BaV5O8 (P4/m)
functional: HSE06
density of states within about 0.4 eV of the Fermi energy: 0.159 states/eV per atom